Task: estimate the HSE06@PBE result for a 2D form of orthorhombic ordered SnS<sub>0.5</sub>Se<sub>0.5</sub> (Amm2) (3-layer) (remark: doubtful).
Answer: CBM depth below vacuum 3.51 eV

Q: What does GGA-PBE give for the (10-10) surface of δ′-niobium mononitride (d<sub>slab</sub> = 7.7 Å)?
A: The N(E) within ~0.2 eV of E<sub>F</sub> is 0.470 states/eV per atom.